DFT results

| crystal | space group | system | theory | remark | resistivity from phonons at 300 K (in the basal plane) [μΩ cm] | resistivity from phonons at 300 K (along c) [μΩ cm] | electron-phonon coupling constant λ | electrons' mean free path at 300 K [nm] | experiment |
|---|---|---|---|---|---|---|---|---|---|
| rhombohedral BaSrCuGa | R3m | - | r2SCAN | doubtful | 68.35 | 297.8 | 0.267 | 6.208 | - |
| tetragonal Sc$_{4}$RhPd$_{3}$ | P4/mmm | - | PBEsol | - | 12.73 | 12.47 | 0.311 | 8.160 | - |
| hexagonal TiIrSi | P$\bar{6}$2m | - | PBEsol | doubtful | 244.9 | 94.41 | 0.707 | 1.334 | - |
| LaAl | I4/mmm | - | r2SCAN | - | 94.50 | 68.44 | 0.595 | 3.562 | - |
| hexagonal Ti$_{6}$AgSn | P$\bar{6}$m2 | - | PBEsol | doubtful | 112.2 | 180.4 | 0.381 | 1.924 | - |
| tetragonal Pd$_{5}$SnSi | P4/mmm | - | r2SCAN | - | 13.74 | 11.20 | 0.133 | 23.97 | - |
| tetragonal Ta$_{3}$Ru | P4/mmm | - | PBEsol | - | 6.932 | 11.06 | 0.216 | 16.95 | - |
| Ti2Ge | P-62m | - | PBEsol | - | 83.60 | 15.31 | 0.171 | 7.176 | - |
| Zr6AlC | R-3 | on the lattice of Zr6AlO | r2SCAN | - | 133.4 | 102.3 | 0.745 | 1.586 | - |
| Nb4Ru3Mo2 | P-3m1 | - | r2SCAN | - | 64.05 | 39.00 | 0.995 | 2.352 | - |
| hexagonal ScBC | P6$_{3}$/mmc | - | PBEsol | - | 5.410 | 6.511 | 0.163 | 33.77 | - |
| tetragonal Ir$_{2}$Au | I4/mmm | - | r2SCAN | - | 14.01 | 13.74 | 0.412 | 7.000 | - |
| hexagonal La$_{2}$LiZnSi$_{2}$ | P$\bar{6}$m2 | lattice parameters set to La$_{2}$CuZnSi$_{2}$ values | PBEsol | - | 107.9 | 186.6 | 0.772 | 1.926 | - |
| hexagonal SrAu$_{3}$Ag$_{2}$ | P6/mmm | - | r2SCAN | - | 21.45 | 9.156 | 0.470 | 9.573 | - |
| HfNb3Ti2N6 | P3m1 | - | r2SCAN | - | 90.58 | 165.7 | 0.668 | 3.132 | - |
| trigonal NbTa$_{3}$CN$_{3}$ | P3m1 | - | r2SCAN | - | 16.58 | 177.9 | 0.258 | 7.910 | - |
| tetragonal TiNbMoAl | P4mm | - | r2SCAN | - | 27.68 | 36.76 | 0.216 | 9.169 | - |
| hexagonal NbNiCuAl | P6$_{3}$mc | lattice parameters set to ZrNiCuAl values | PBEsol | - | 99.27 | 128.2 | 0.543 | 2.021 | - |
| Ti2HfMo2 | R-3m | on the lattice of Ti2TaMo2 | r2SCAN | - | 67.39 | 34.26 | 0.802 | 2.252 | - |
| TiNiSi2 | P4/nmm | - | r2SCAN | - | 21.96 | 41.20 | 0.290 | 5.548 | - |
| tetragonal V$_{3}$W$_{5}$ | P4/mmm | - | r2SCAN | - | 4.768 | 6.094 | 0.219 | 17.57 | - |
| face-centered cubic Pd | - | (111) biaxial strain, ε = +1.5% | PBEsol | - | 8.716 | 7.827 | 0.353 | 7.319 | unstrained Pd (Fm-3m): resistivity = 11 μΩ cm (bulk value), resistivity = 10.8 μΩ cm (bulk value) |
| BaNiSn2Ge | I4mm | on the lattice of SrNiSn2Ge | r2SCAN | - | 21.62 | 26.84 | 0.333 | 9.683 | - |
| InY4Zn2Al | R-3m | - | r2SCAN | - | 46.23 | 64.51 | 0.256 | 6.761 | - |
| hexagonal HfTiCu$_{4}$Al$_{2}$ | P$\bar{6}$m2 | - | r2SCAN | - | 29.85 | 25.18 | 0.274 | 7.394 | - |
| HfNbAg | P4/nmm | - | r2SCAN | - | 21.61 | 44.70 | 0.608 | 4.349 | - |
| tetragonal ZrVSn | P4/nmm | lattice parameters set to ZrTiSn values | PBEsol | - | 56.12 | 110.0 | 0.471 | 3.338 | - |
| tetragonal La$_{4}$Ag$_{2}$O | I4/mmm | - | PBEsol | doubtful | 53.45 | 180.5 | 0.509 | 3.566 | - |
| hexagonal TaInS$_{2}$ | P$\bar{6}$m2 | -1.2% uniaxial strain parallel to [0001] | PBEsol | - | 44.25 | 43.67 | 0.500 | 7.554 | - |
| tetragonal Hf$_{3}$VCN$_{2}$ | I4mm | - | r2SCAN | - | 81.54 | 101.0 | 0.777 | 2.004 | - |
| BaPtSn3 | I4mm | on the lattice of BaPtGe3 | PBEsol | - | 14.28 | 19.69 | 0.314 | 12.19 | - |
| tetragonal Ta$_{3}$In | P4/mmm | - | r2SCAN | - | 23.23 | 45.05 | 0.341 | 6.351 | - |